First-principles data

Bi<sub>2</sub>Tl<sub>3</sub>SbTe<sub>6</sub> (C2/m, #12) by r2SCAN+rVV10 -> 6s-projected electron count per Tl site in the occupied bands 1.9, centroid of the occupied Tl 6s PDOS (E<sub>VBM</sub> = 0) -5.22 eV, 6p-projected electron count per Tl site in the occupied bands 1.2, 6s-projected electron count per Bi site in the occupied bands 2.0, centroid of the occupied Bi 6s PDOS (E<sub>VBM</sub> = 0) -11.04 eV, 6p-projected electron count per Bi site in the occupied bands 2.6
Zr<sub>3</sub>As<sub>2</sub>P (Immm, #71) by r²SCAN -> 4d-projected electron count per Zr site in the occupied bands 3.1, zirconium 4d band centre (filled states only, Fermi level at zero) -3.37 eV, 4s-projected electron count per As site in the occupied bands 1.5, arsenic 4s band centre (filled states only, Fermi level at zero) -11.85 eV, 4p-projected electron count per As site in the occupied bands 3.8, arsenic 4p band centre (filled states only, Fermi level at zero) -3.87 eV
TeSO<sub>4</sub> (C2/c, #15) by r2SCAN+rVV10 -> 5s-projected electron count per Te site in the occupied bands 1.4, centroid of the occupied Te 5s PDOS (E<sub>VBM</sub> = 0) -8.45 eV, 5p-projected electron count per Te site in the occupied bands 1.9, centroid of the occupied Te 5p PDOS (E<sub>VBM</sub> = 0) -4.16 eV, 3p-projected electron count per S site in the occupied bands 2.2, centroid of the occupied S 3p PDOS (E<sub>VBM</sub> = 0) -5.46 eV
KFeIrO6 (C2) by r2SCAN+U -> 2p-projected electron count per O site in the occupied bands 4.8, centroid of the occupied O 2p PDOS (E<sub>VBM</sub> = 0) -3.08 eV
In<sub>7</sub>Mg<sub>2</sub> (P-31m, #162) by r²SCAN -> 5s-projected electron count per In site in the occupied bands 1.3, indium 5s band centre (filled states only, Fermi level at zero) -4.83 eV, 5p-projected electron count per In site in the occupied bands 2.0, indium 5p band centre (filled states only, Fermi level at zero) -3.42 eV
NbNi2B2 (Cmc21) by r²SCAN -> 4d-projected electron count per Nb site in the occupied bands 4.1, niobium 4d band centre (filled states only, Fermi level at zero) -3.14 eV, 3d-projected electron count per Ni site in the occupied bands 8.7, nickel 3d band centre (filled states only, Fermi level at zero) -2.73 eV, 2p-projected electron count per B site in the occupied bands 2.7, boron 2p band centre (filled states only, Fermi level at zero) -4.47 eV
SnLaCa<sub>2</sub>O (P4/mmm, #123) by r²SCAN -> 5d-projected electron count per La site in the occupied bands 2.3, lanthanum 5d band centre (filled states only, Fermi level at zero) -2.68 eV, 4f-projected electron count per La site in the occupied bands 0.2, lanthanum 4f band centre (filled states only, Fermi level at zero) -3.07 eV, 5s-projected electron count per Sn site in the occupied bands 1.5, tin 5s band centre (filled states only, Fermi level at zero) -7.73 eV
RhMg<sub>2</sub> (Cmcm, #63) by r²SCAN -> 4d-projected electron count per Rh site in the occupied bands 9.0, rhodium 4d band centre (filled states only, Fermi level at zero) -1.96 eV
InYF<sub>6</sub> (Fm-3m, #225) by r²SCAN -> 4d-projected electron count per Y site in the occupied bands 0.9, centroid of the occupied Y 4d PDOS (E<sub>VBM</sub> = 0) -1.46 eV, 5s-projected electron count per In site in the occupied bands 0.4, centroid of the occupied In 5s PDOS (E<sub>VBM</sub> = 0) -3.81 eV, 5p-projected electron count per In site in the occupied bands 0.5, centroid of the occupied In 5p PDOS (E<sub>VBM</sub> = 0) -2.13 eV
RhMnCa<sub>2</sub>O<sub>6</sub> (C2/m, #12) by r2SCAN+U -> 3d-projected electron count per Mn site in the occupied bands 4.8, manganese 3d band centre (filled states only, Fermi level at zero) -4.64 eV, 4d-projected electron count per Rh site in the occupied bands 7.0, rhodium 4d band centre (filled states only, Fermi level at zero) -3.57 eV, 2p-projected electron count per O site in the occupied bands 5.1, oxygen 2p band centre (filled states only, Fermi level at zero) -3.41 eV
SnAl<sub>2</sub>Ti<sub>3</sub> (Cmmm, #65) by r²SCAN -> 5p-projected electron count per Sn site in the occupied bands 3.0, tin 5p band centre (filled states only, Fermi level at zero) -3.66 eV
Ti<sub>2</sub>AgTe<sub>4</sub> (P-1, #2) by r2SCAN+rVV10 -> 4d-projected electron count per Ag site in the occupied bands 9.9, silver 4d band centre (filled states only, Fermi level at zero) -4.60 eV, 3d-projected electron count per Ti site in the occupied bands 2.8, titanium 3d band centre (filled states only, Fermi level at zero) -2.11 eV, 5s-projected electron count per Te site in the occupied bands 1.8, tellurium 5s band centre (filled states only, Fermi level at zero) -11.42 eV